Within DFT (r2SCAN), Bi<sub>2</sub>PZr<sub>6</sub> (P-62m) is found to have an average volume per atom of 22.1 Å³ per atom.
Within DFT (r2SCAN), AlIr<sub>4</sub>Sc<sub>2</sub>Zn (P4/mmm) is found to have an incompressibility of 205 GPa.
Within DFT (r2SCAN), Al<sub>8</sub>GeSc<sub>3</sub> (C2/m) is found to have an enthalpy of formation of -0.45 eV per atom.
AlBiS<sub>3</sub> (Pnma) was studied in DFT (r2SCAN), where its incompressibility equals 42 GPa.